First-principles data

We ran r2SCANh on Sr$_{2}$YTaO$_{6}$ (strontium yttrium tantalate) (#148) and found that its formation energy is -3.47 eV per atom.

We ran DFT-PBEsol on CrMnAlC (chromium manganese aluminum carbide) (#186) and found that its formation energy is -0.21 eV per atom.

We ran DFT (r2SCAN) on Li$_{2}$ZrGe$_{2}$O$_{7}$ (#2) and found that its magnetization M is 0.00 μ_B/atom.

We ran a test of r2SCAN+rVV10's magnetic order (no splitting calculated) on NbI3 (Cc) and found that its mean AM spin splitting at the HSE06 level is 0.000 eV.

When ZrVB$_{4}$ (zirconium vanadium boride) (#65) (no spin) is calculated with DFT (r2SCAN), the formation energy is -0.83 eV per atom.

We ran DFT (r2SCAN) on Cs$_{3}$Sb$_{3}$O$_{8}$ (#164) and found that its formation energy is -1.50 eV per atom.

When CuC4N3 (C2/c) is calculated with r2SCAN+rVV10, the magnetization M is 0.00 μ_B/atom.

We ran r2SCAN+rVV10 on KLiBe2As2 (P-3m1) and found that its ρ$_{calc}$ is 3.18 g/cm3, its E$_{hull}$ (compound itself excluded from the hull) is 21 meV/atom and its E$_{coh}$ is 3.28 eV per atom.

We ran DFT (r2SCAN) on SrSiB$_{2}$N$_{4}$ (#159) and found that its V/N is 10.2 Å³/atom.

When the Mn-Cu-Zn compound MnCuZn (#107) is calculated with DFT-PBE, the ρ$_{calc}$ is 7.70 g/cm3, the E$_{hull}$ (compound itself excluded from the hull) is 120 meV/atom, the E$_{coh}$ is 2.79 eV per atom and the DOS(E$_{F}$) is 0.62 per eV per atom.

When Cs$_{2}$Pd$_{3}$Se$_{4}$ (cesium palladium selenide) (#69) is calculated with r2SCAN+rVV10, the V/N is 28.2 Å³/atom.

We ran a fit to the RPA's screening (on r2SCAN's bands) on MgSe (magnesium selenide) (#212) and found that its inverse screening length is 0.98 Å⁻¹.

We ran hybrid DFT (HSE06) on ordered Ba$_{0.5}$Sr$_{0.5}$HfO$_{3}$ (#44) and found that its calculated energy gap is 5.49 eV.

We ran DFT-PBE on wurtzite LiBr (P63mc) and found that its formation energy is -1.57 eV per atom. When LiBr (Fm-3m) is measured, the formation enthalpy is -350.91 kJ/mol, or -1.8185 eV/atom.

We ran DFT (r2SCAN) on BaMnSbP (#129) and found that its formation energy is -0.94 eV per atom.

When TbHCl$_{2}$ (#194) is calculated with rev-vdW-DF2 (remark: 4f moments left out), the magnetization M is 0.00 μ_B/atom.

When Ta$_{3}$BN (#62) (no spin) is calculated with r2SCAN+rVV10, the formation energy is -0.98 eV per atom.

When Ba$_{2}$LaIrO$_{6}$ (barium lanthanum iridium oxide) (#12) is calculated with hybrid DFT (HSE06), the magnetization M is 0.00 μ_B/atom.

When LiMn2O4 (R-3m) is calculated with r2SCAN+U, the magnetization M is 0.29 μ_B/atom.

When ordered RbAlSe$_{1.5}$S$_{0.5}$ (#1) is calculated with hybrid DFT (HSE06), the calculated energy gap is 3.84 eV.

We ran DFT-PBE on beta-manganese(IV) oxide (#136) and found that its bulk modulus is 222 GPa. Experimentally, it has a bulk modulus of 260 GPa (pyrolusite, isothermal).

When MgFe$_{2}$As$_{2}$ (magnesium iron arsenide) (#51) is calculated with DFT (r2SCAN), the magnetization M is 0.00 μ_B/atom.

We ran r2SCAN+U+rVV10 on Mn$_{4}$NCl$_{5}$ (#12) and found that its energy of the lowest non-ferromagnetic order relative to the ferromagnetic state is -126 meV per magnetic atom.

We ran DFT (r2SCAN) on Tl4Ca3Mn2S7 (P3m1) and found that its maximum local moment m$_{max}$ is 4.07 μ_B, its net magnetization is 0.00 T and its energy of the lowest non-ferromagnetic order relative to the ferromagnetic state is -232 meV per magnetic atom.